First-principles data

## Cl segregated at the Σ9 (221)[1-10] symmetric tilt grain boundary in bcc Mo, one solute atom per 0.89 nm²
PBEsol results
remark: the same calculation in r2SCAN missed its lab check
min E_seg vs. substitutional solute in bulk Mo (E_seg < 0: segregation favored): -2.07 eV